Simulation summary

r²SCAN+rVV10 predicts that the reaction Si2H6(g) → SiH3* + SiH3* (dissociative adsorption; SiH3 goes to the C atom and SiH3 to the Si atom) at an atom of a step's edge and a top atom bonded to it (bare Si and bare C) on otherwise H-covered 4H-SiC(000-1) with bilayer steps (2.62 nm² cell) (remark: other bonds change too; the product isn't quite the equation's) has a zero-point vibrational contribution to the energy of reaction, with the separated reactants as the zero of energy and the product as the final state of 0.06 eV.
DFT-r2SCAN gives an O atom (bonded to 3 In and 1 Zn; to 3 In without the defect; 3.46 Å from the defect) at an O vacancy (charge 0; the missing O was bonded to 2 In and 1 Ga; nearest metals Ga at 1.8 Å, In at 1.8 Å, In at 2.7 Å, Ga at 2.9 Å and Zn at 3.3 Å) in InGaZnO4 in a low-density amorphous state at 5.53 g/cm³ (remark: such values missed their lab check; a learned potential made the glass) a ¹⁷O QCC (C_Q) of 1.91 MHz and an electric-field-gradient (EFG) asymmetry η of 0.06.
r²SCAN-D4//ωB97X-D3(BJ) predicts that the gas-phase ion-pair dissociation e⁻ + NbOF → NbF⁺ + O⁻ + e⁻ (remark: not checked against measurements) has a 0 K thermochemical limit for the reaction of 13.46 eV.
ωB97M(2) with measured sublimation enthalpies and rev-vdW-DF2's formation energy of the solid gives the reaction Ti(N(CH3)2)4(g) + 3/2 [AlCl3]2(g) + 5/2 H2(g) → Al3Ti(s) + 4 CH3NCH2(g) + 9 HCl(g) (remark: the same calculation in ωB97M-V missed its lab check) a reaction enthalpy at 298 K of 15.50 eV.
r²SCAN+rVV10 gives the reaction AsH3(g) → AsH2* + H* (dissociative adsorption) at the two atoms of one dimer (bare Si and bare Si) on 2×1-reconstructed clean Si(001) surface at +3.0% biaxial in-plane strain (2.51 nm² cell) (remark: not checked against measurements) an adsorption energy before reaction (negative if bound) of -1.00 eV and an overall reaction energy, from the separated reactants to the product of -2.60 eV.
LC-ωPBE-D3(BJ)/SMD//B3LYP-D4 predicts that H3PO4-assisted aqueous Si–N bond hydrolysis at Si(NH2)2-NH in the cyclic silicon nitride cluster model Si(NH2)2NH(SiH2NH) (3 further explicit waters, etchant at 1 mol/L, an alternative to the lowest path found, associative path) (remark: this method missed its lab check; ωB97M-V's Si-N barriers are far below those from measured etch rates) has a ΔG‡(25 °C, largest rise from reactants or any earlier minimum) of 10.3 kJ mol⁻¹.
ωB97X-D3(BJ) predicts that the product complex of the gas-phase silylation AlH(CH3)2 + Si2Cl6 → AlH(SiCl3)(CH3) + SiCl3CH3 (singlet) has an Al–C separation for the bond that undergoes scission in the reaction of 3.74 Å, a bond order (Mayer) of the Al–C bond broken on going from reactants to products of 0.00, a length of the Si-Si bond cleaved in the reaction of 4.52 Å, a Mayer bond order of the breaking Si–Si bond of 0.00, a r_Al–Si (bond formed during the reaction) of 2.45 Å and a Mayer bond order (MBO) of the Al–Si bond created during the reaction of 0.80.
ωB97M-V//PBE0-D3(BJ) predicts that the gas-phase reaction Hf(OMe)4 + NH3 → Hf(NH2)(OMe)3 + MeOH (remark: not checked against measurements) has an enthalpy of reaction at 298 K of 71.2 kJ mol⁻¹, a G(products) − G(reactants) at 298 K and 1 bar of 59 kJ mol⁻¹, a G(products) − G(reactants) at 500 K and 1 bar of 47 kJ mol⁻¹ and a G(products) − G(reactants) at 700 K and 1 bar of 35 kJ mol⁻¹.